First-principles data

According to DFT-PBEsol, CsCl-type CsI has a static permittivity of 7.7. In experiments on it, the static permittivity is 6.59.

According to PBE+D3(BJ), WMoS3Se [Cm] (-3% biaxial strain in the (100) plane) has a lattice constant a of 25.36 Å, a lattice constant b of 3.087 Å, a lattice constant c of 5.347 Å, a density of 7.386 g/cm³, a mean distance to the nearest neighbour of 2.406 Å and a shortest distance from W to its first shell of neighbours of 2.379 Å.

According to PET-MAD-S 1.6 (machine-learned potential), trigonal Rb2LiRhBr6 [P-3m1] has a volume of 30.0 Å³/atom.

According to DFT-PBEsol, monoclinic ScInGaN3 [Cm] (+1.6% equibiaxial strain in (100), other strain components zero) has a mean distance to the nearest neighbour of 2.045 Å, a shortest distance from Ga to its first shell of neighbours of 1.956 Å and a longest distance from Ga to its first shell of neighbours of 2.052 Å.

According to DFT (LDA), monoclinic Fe3CoMn3 [Cm] (+1% equibiaxial strain in (100), other strain components zero) (remark: doubtful) has a density of states within about 0.2 eV of the Fermi level of 1.560 states/eV per atom.

At the MACE-MPA-0 (machine-learned potential) level, cubic Pb3SnO [Pm-3m] shows a volume of 26.1 Å³/atom.

According to PBE+D3(BJ), orthorhombic ordered W0.5Mo0.5Se2 [Pmmn] (+1% (010) biaxial strain) (remark: doubtful: the k-points may have missed a band edge, or a crossing of bands) has a mean electron mass of 0.81 m_e.

According to DFT-PBEsol, trigonal Zn3SeTe2 [P3m1] has a hole mass (harmonic mean over directions) of 0.226 m_e.

At the DFT-PBEsol level, SrCaHf2O6 [I-42m] (-2.4% biaxial strain in the (001) plane) shows a mean electron mass of 0.93 m_e.

At the PBE+D3(BJ) level, orthorhombic ordered WSe1.5Te0.5 [Pmm2] (remark: doubtful) shows a mean electron mass of 0.62 m_e.

According to PBEsol+D3, a free-standing 2D crystal of GaSe has a hole mass (harmonic mean over directions) of 3.082 m_e and a mean in-plane Young's modulus of the sheet of 72.28 N/m.

At the revPBE level, orthorhombic MnFeNi2 [Pmmm] (lattice parameters set to MnFePt2 values) shows a net moment of 0.00 μB/atom.

According to DFT-PBEsol, tetragonal NaCu4Se3 [P4/mmm] has a volume of 17.7 Å³/atom.

At the DFT (LDA) level, beta-Ag2Te shows a density of states within about 0.4 eV of the Fermi level of 0.151 states/eV per atom.

At the DFT-PBEsol level, rhombohedral Cr3MnSi4 [R3] shows a lattice constant a of 6.443 Å, a lattice constant c of 7.825 Å, a density of 5.724 g/cm³ and a mean distance to the nearest neighbour of 2.293 Å.

According to PET-OMat-S (machine-learned potential), CoB [Cmcm] (+1.2% uniaxial strain along [100]) has an energy relative to the unstrained cell of 0.818 meV/atom and a uniaxial stress, positive in tension of 2.827 GPa.

According to SevenNet-l3i5 (machine-learned potential), tetragonal BaSrZrSnO6 [I-4] has an energy of formation of -2.73 eV/atom.

According to MACE-MPA-0 (machine-learned potential), trigonal Pb2CGe [P3m1] has a shear modulus (Hill average) of 17.91 GPa, a Young's modulus (Hill average) of 47.96 GPa, an elastic constant C11 of 70.57 GPa, an elastic constant C12 of 36.27 GPa, an elastic constant C13 of 38.41 GPa and an elastic constant C33 of 80.10 GPa.

At the DFT-PBE level, monoclinic ZrTa3Si4 [Pm] shows a mean distance from the Ta site to its 7 nearest neighbours of 2.677 Å.

At the DFT-PBE level, BeZnSeTe [P3m1] (-1.5% biaxial strain in the (0001) plane) shows a lattice constant a of 3.962 Å, a lattice constant c of 6.656 Å, a density of 5.156 g/cm³, a mean distance to the nearest neighbour of 2.346 Å, a shortest distance from Be to its first shell of neighbours of 2.240 Å and a longest distance from Be to its first shell of neighbours of 2.441 Å.

At the DFT-PBEsol level, cubic ordered MgTe0.75Se0.25 [P-43m] shows a mean electron mass of 0.19 m_e.

At the PET-OMat-S (machine-learned potential) level, rhombohedral PtCu2Al [R-3m] shows a lowest optical phonon at the zone centre (negative if imaginary) of 70.83 cm⁻¹.

At the DFT-PBEsol level, orthorhombic ZrTi2VSi8 [Pmm2] shows a density of states within about 0.4 eV of the Fermi level of 0.416 states/eV per atom.

At the LAK level, rhombohedral TiVCN [R3m] shows a density of states within about 0.2 eV of the Fermi level of 0.396 states/eV per atom and a mean Fermi velocity of 4.511 10⁵ m/s.